ωB97M-V//ωB97X-D3(BJ) gives the gas-phase dissociation TaCl4(OPh)⁺ → TaCl4 + OPh⁺ (remark: not checked against measurements) a dissociation energy at 0 K of 3.36 eV.